compound  space group  system  method  remark  result
CsAcSeTe  R3m  -  PBEsol  -  calculated smallest direct gap 2.120 eV
ScTi3N4  Pm-3m  -  PBEsol  -  volume per atom 10 A^3/atom
NiCoS2  P-4m2  -  r²SCAN+rVV10  -  density of electronic states g(E) within roughly 0.4 eV on either side of the Fermi level 0.669 states/eV per atom; maximum spin magnetic moment on a single atom 1.860 Bohr magnetons
AgBiSTe  R3m  constrained to the NaBiSTe lattice  DSH  -  calculated smallest direct gap 1.399 eV
In2PdNi  P4/mmm  -  HSEsol  without LO-TO splitting  highest phonon wavenumber at q = 0 (without LO–TO splitting) 198 cm⁻¹
Mg2CdO3  P-3m1  (10-10)-plane biaxial strain: +1.6%  PBEsol  -  strain energy Es 4.807 meV/atom; average of the two in-plane principal stresses (tension taken as positive) 4.691 GPa
Ti2PtRhCu2Al2  P-4m2  -  r2SCAN  doubtful: the average over energy may be far from the value at the Fermi level itself, and can even change the other way  density of electronic states g(E) within roughly 0.2 eV on either side of the Fermi level 0.620 states/eV per atom
TaGe  I4_1/amd  -  MS2  doubtful: it includes the strain energy of another functional's geometry  ΔEf 0.0 eV/atom